First-principles data

Ba2GaTaO6 [Fm-3m] by r2SCAN+D3(BJ) => calculated electronic band gap 4.48 eV
α-O [C2/m], at 3 GPa by sX-LDA (remark: without LO-TO splitting) => highest optical phonon frequency at Γ 1837 1/cm
AgZnVO4 [I-4] by r2SCAN+rVV10 => electron effective mass 1.48 m₀
2H-WSe2 [P63/mmc] by SevenNet-l3i5+D3(BJ) (machine-learned potential) => wavenumber of the lowest-lying optical phonon at the Brillouin zone centre (negative if imaginary) 16.50 1/cm